DFT results

| formula | space group | case | functional | remark | result |
|---|---|---|---|---|---|
| La2PTe | P4/mmm | - | LDA | - | density of states N(E) averaged over approximately E$_{F}$ ± 0.2 eV 0.340 states/eV per atom; Fermi velocity averaged over the Fermi surface 7.767 10⁵ m/s |
| CoCuAl$_{2}$ | Imm2 | - | LDA | - | formation energy per atom -0.38 eV per atom |
| A15 V$_{3}$Ir | Pm-3n | shear strain of +0.75% between the [001] and [110] directions | GGA-PBEsol | - | density of states N(E) averaged over approximately E$_{F}$ ± 0.2 eV 0.660 states/eV per atom; strain-induced change in total energy 0.255 meV atom⁻¹; shear stress τ 0.823 GPa |
| Hg3Zn3Se2S2Te2 | Cm | - | r²SCAN | - | formation energy per atom -0.46 eV per atom |
| CaV2PdO8 | P-3 | - | GGA-PBEsol | - | atomic volume 13.5 Å3/atom |
| Cu$_{3}$VSe$_{3}$Te | R3m | - | OFR2 | - | atomic volume 22.0 Å3/atom |
| YGaO$_{3}$ | R3c | - | mBJ | - | electron band mass 0.55 m_e |
| ScSnTe | P4/nmm | +1% (001) biaxial strain, out-of-plane dimension fixed | HSE | - | lowest zone-center optical phonon frequency (negative if imaginary) -26.32 cm-1 |
| NaLa2TaO6 | P21/c | +3% uniaxial strain along [100] | GGA-PBEsol | - | lowest zone-center optical phonon frequency (negative if imaginary) 52.90 cm-1; relative permittivity ε$_{r}$ (electronic contribution, averaged over directions) 4.570; orientationally averaged refractive index in the long-wavelength limit 2.138 |
| Ag$_{2}$HgSiS$_{4}$ | Pmn2$_{1}$ | - | GGA-PBEsol | - | calculated band-gap energy 0.56 eV |
| La$_{2}$Ni$_{3}$Ge | P-6m2 | - | LDA | without LO-TO splitting | highest-frequency Γ mode without LO–TO splitting 254 cm-1 |
| LaAgCdAs$_{2}$ | P3m1 | - | r²SCAN | - | electron band mass 0.16 m_e |
| Sc$_{2}$TiCu$_{3}$ | Cmmm | cell parameters taken from Sc$_{2}$TiPd$_{3}$ | PBEsol+DMFT | - | largest screened d-shell local moment in the paramagnetic phase 0.635 Bohr magnetons; maximum equal-time d-shell moment 1.760 Bohr magnetons; m*/m$_{band}$ 1.287 |
| TaNi$_{5}$ | Cmmm | - | r²SCAN | - | atomic volume 11.5 Å3/atom |
| PbSnSSe | R3m | - | GGA-PBEsol | - | Hill shear modulus 32.15 GPa; VRH Young's modulus 81.23 GPa; C11 97.74 GPa; C12 29.25 GPa; C13 44.57 GPa; C33 82.55 GPa |
| In2Te5 | I4/m | -4.5% biaxial strain in the (001) plane | HSE | - | lowest zone-center optical phonon frequency (negative if imaginary) 43.54 cm-1 |
| Na2SnSTe2 | P3m1 | - | MVS | - | calculated band-gap energy 0.00 eV |
| ordered Cd$_{0.5}$Hg$_{0.5}$Se$_{0.25}$S$_{0.75}$ | C2 | - | HSE | - | formation energy per atom -0.52 eV per atom |
| Sc$_{2}$SbAsO$_{6}$ | R3m | (10-10) in-plane biaxial strain of -0.8% | PET-OMat-S+D3(BJ) (machine-learned potential) | without LO-TO splitting | highest-frequency Γ mode without LO–TO splitting 746 cm-1 |
| Mg2Se3S | Pm | - | GGA-PBEsol | doubtful: it relaxed to a cell whose proportions differ from the given one's by over 8% | max. Γ phonon freq. (computed cell) 363.2 cm-1; ΔH$_{mix}$ relative to MgSe$_{2}$ (R-3m) and MgS$_{2}$ (R-3m) 12.92 meV atom⁻¹ |
| CaRh$_{2}$GaGe | I4mm | - | r²SCAN | - | density of states N(E) averaged over approximately E$_{F}$ ± 0.2 eV 0.393 states/eV per atom; orientationally averaged unscreened plasma frequency 4.480 eV; ħω_p,ab 4.005 eV; c-axis Drude plasma frequency 5.305 eV; direction-averaged ρλ 15.03 10⁻¹⁶ Ω m²; basal-plane ρλ 17.53 10⁻¹⁶ Ω m² |
| Ru5Pt | P-62m | - | PET-MAD-S 1.6 (machine-learned potential) | - | atomic volume 13.8 Å3/atom |
| ZrTi2Se6 | R-3 | +3% biaxial strain in the (0001) plane | HSE12s | - | calculated minimum direct energy gap 0.996 eV |
| CsAgS | P4/nmm | - | revTPSS | - | calculated minimum direct energy gap 1.038 eV |